Computed values

We ran LAK on r2SCAN geometries on an In atom (neighbours O at 2.06, 2.10, 2.10, 2.14, 2.20 and 2.56 Å; nearest metal Ga at 3.10 Å; 2.64 Å from the defect) at interstitial H (charge +1; as a hydroxyl; nearest metals In at 2.6 Å, In at 2.6 Å, Ga at 2.8 Å, Zn at 3.1 Å and In at 3.1 Å) in underdense amorphous InGaZnO4 of density 5.53 g/cm³ (remark: such values missed their lab check, which had only other elements; a learned potential made the glass; includes a lasting rearrangement of the glass) and found that its ¹¹⁵In NQCC (C_Q) is 273 MHz and its quadrupole asymmetry parameter η is 0.12.